* MgRuIr₂Ga₄ (R-3m, #166): r²SCAN states at the Fermi level 0.26 per eV per atom
* Ba₄Ir₃NbO₁₂ (R-3m, #166): r2SCAN shifted to the HSE06 gap refractive index at 589 nm (across c) 2.34, refractive index at 589 nm (along c) 3.78